r2SCAN gives the Ir5Fe3(111) surface [Cmmm, no. 65] a surface energy of 2.69 J/m2.
HSEsol gives Al31LuSb16P16 [C2, no. 5] a formation energy of -0.46 eV/atom.